First-principles data

- Y2MnH6 [Fm-3m, cubic]: r2SCAN meta-GGA D_calc 4.77 g cm⁻³, E_hull (compound itself excluded from the hull) 78 meV atom⁻¹, cohesive energy 3.39 eV/atom, total DOS at the Fermi energy 0.24 per eV per atom
- AgZnPS4 [I-4, tetragonal]: r2SCAN meta-GGA D_calc 3.54 g cm⁻³, E_hull (compound itself excluded from the hull) -9 meV atom⁻¹, cohesive energy 3.26 eV/atom [experiment: AgZnPS4 (orthorhombic, Pna21): density 3.829 g/cm³ (calculated from X-ray cell)]
- cuprous selenocyanate [P63mc, hexagonal]: r2SCAN meta-GGA D_calc 3.58 g cm⁻³, E_hull (compound itself excluded from the hull) 355 meV atom⁻¹, cohesive energy 4.45 eV/atom
- Rb2Ni3S4 [P63/mmc]: DFT (PBE) D_calc 3.65 g cm⁻³, E_hull (compound itself excluded from the hull) -119 meV atom⁻¹, cohesive energy 3.86 eV/atom
- DyRh4In3 [P4/mmm, tetragonal]: r2SCAN meta-GGA D_calc 11.12 g cm⁻³, E_hull (compound itself excluded from the hull) -11 meV atom⁻¹, total DOS at the Fermi energy 0.22 per eV per atom
- Li2HfO3 [C2/c]: DFT (PBE) D_calc 6.49 g cm⁻³, E_hull (compound itself excluded from the hull) -19 meV atom⁻¹, cohesive energy 5.93 eV/atom [experiment: Li2HfO3 (Cc): density 6.54 g/cm³ (directly measured, not X-ray density)]
- K3I6Br [C2/m, monoclinic]: r2SCAN+rVV10 D_calc 3.86 g cm⁻³, E_hull (compound itself excluded from the hull) 61 meV atom⁻¹, cohesive energy 2.33 eV/atom
- YNiGa3Ge [I4mm]: r2SCAN meta-GGA D_calc 6.86 g cm⁻³, E_hull (compound itself excluded from the hull) 24 meV atom⁻¹, cohesive energy 4.06 eV/atom, total DOS at the Fermi energy 0.36 per eV per atom
- NaMn2FeO4 [I-42m, tetragonal]: r2SCAN+U D_calc 3.97 g cm⁻³, E_hull (compound itself excluded from the hull) 16 meV atom⁻¹
- NdMo2Si2C [P4/mmm], no spin: DFT (PBE) D_calc 6.94 g cm⁻³, total DOS at the Fermi energy 0.52 per eV per atom
- ScPt2In [P63/mmc, hexagonal]: r2SCAN meta-GGA D_calc 12.22 g cm⁻³, E_hull (compound itself excluded from the hull) 18 meV atom⁻¹, cohesive energy 5.44 eV/atom, total DOS at the Fermi energy 0.57 per eV per atom
- Li2CuPb [F-43m, cubic]: r2SCAN meta-GGA D_calc 7.24 g cm⁻³, E_hull (compound itself excluded from the hull) 44 meV atom⁻¹, cohesive energy 2.70 eV/atom, total DOS at the Fermi energy 0.25 per eV per atom
- Hf3CuAu2In3 [P-4m2, tetragonal]: r2SCAN meta-GGA D_calc 11.57 g cm⁻³, E_hull (compound itself excluded from the hull) 22 meV atom⁻¹, cohesive energy 4.52 eV/atom, total DOS at the Fermi energy 0.023 per eV per atom
- GdCu2I5 [C2/c, monoclinic]: r2SCAN+rVV10 D_calc 5.67 g cm⁻³, E_hull (compound itself excluded from the hull) 18 meV atom⁻¹, cohesive energy 3.35 eV/atom
- Sr10Cu2S7 [P-3m1, trigonal], no spin: r2SCAN meta-GGA D_calc 3.59 g cm⁻³, cohesive energy 4.26 eV/atom, total DOS at the Fermi energy 0.195 per eV per atom
- Nb2CoB2H [P4/mbm, tetragonal]: r2SCAN meta-GGA D_calc 7.71 g cm⁻³, E_hull (compound itself excluded from the hull) 21 meV atom⁻¹, cohesive energy 5.93 eV/atom, total DOS at the Fermi energy 0.34 per eV per atom
- CsSmPb [P4/nmm, tetragonal]: r2SCAN meta-GGA D_calc 5.80 g cm⁻³, E_hull (compound itself excluded from the hull) 68 meV atom⁻¹
- LiCu(BF4)F2 [Ama2, orthorhombic]: r2SCAN meta-GGA D_calc 2.40 g cm⁻³, E_hull (compound itself excluded from the hull) 61 meV atom⁻¹, cohesive energy 4.55 eV/atom
- Fe(OH)2F [P1, triclinic]: r2SCAN meta-GGA D_calc 3.40 g cm⁻³, E_hull (compound itself excluded from the hull) 18 meV atom⁻¹, cohesive energy 4.21 eV/atom
- ZnFeOF3 [Cc, monoclinic]: r2SCAN+U D_calc 4.75 g cm⁻³, E_hull (compound itself excluded from the hull) 19 meV atom⁻¹
- Eu2BN2I [C2/m, monoclinic]: r2SCAN meta-GGA D_calc 5.48 g cm⁻³, E_hull (compound itself excluded from the hull) 12 meV atom⁻¹, cohesive energy 5.02 eV/atom [experiment: Eu2BN2I (monoclinic): density 5.57 g/cm³ (X-ray density from lattice parameters)]
- K2Mn2O3 [P21/c, monoclinic]: r2SCAN meta-GGA D_calc 3.60 g cm⁻³, E_hull (compound itself excluded from the hull) 25 meV atom⁻¹, cohesive energy 4.10 eV/atom
- Lu2OCl [P-3m1, trigonal]: r2SCAN+rVV10 D_calc 8.90 g cm⁻³, E_hull (compound itself excluded from the hull) 233 meV atom⁻¹, cohesive energy 5.69 eV/atom, total DOS at the Fermi energy 0.25 per eV per atom
- Cs2ZnMnF6 [Fm-3m]: r2SCAN meta-GGA D_calc 5.34 g cm⁻³, E_hull (compound itself excluded from the hull) 16 meV atom⁻¹, cohesive energy 4.00 eV/atom
- chalcopyrite zinc silicon diphosphide: r2SCAN+rVV10 D_calc 3.44 g cm⁻³, E_hull (compound itself excluded from the hull) -161 meV atom⁻¹, cohesive energy 3.79 eV/atom [experiment: density 3.39 g/cm³ (X-ray)]
- Ti3Nb2Ni9In5 [C2, monoclinic]: r2SCAN meta-GGA D_calc 8.50 g cm⁻³, cohesive energy 4.53 eV/atom, total DOS at the Fermi energy 0.88 per eV per atom
- V2Mo3SiB2 [C2, monoclinic]: r2SCAN meta-GGA D_calc 7.65 g cm⁻³, E_hull (compound itself excluded from the hull) -11 meV atom⁻¹, cohesive energy 6.04 eV/atom, total DOS at the Fermi energy 0.48 per eV per atom
- Sr2PdWO6 [P21/c]: r2SCAN+rVV10 D_calc 7.15 g cm⁻³, cohesive energy 5.84 eV/atom
- NiSeO3 [Pnma]: r2SCAN+U D_calc 5.59 g cm⁻³, E_hull (compound itself excluded from the hull) 17 meV atom⁻¹
- Cr2VO6 [Fdd2, orthorhombic]: r2SCAN+U D_calc 4.78 g cm⁻³, E_hull (compound itself excluded from the hull) 33 meV atom⁻¹, total DOS at the Fermi energy 0.17 per eV per atom
- SrTc2O8 [P-3m1], no spin: DFT (PBE) D_calc 2.73 g cm⁻³, cohesive energy 5.56 eV/atom
- Zr2I3Br [Cm, monoclinic]: r2SCAN+rVV10 D_calc 5.80 g cm⁻³, E_hull (compound itself excluded from the hull) 21 meV atom⁻¹, cohesive energy 4.11 eV/atom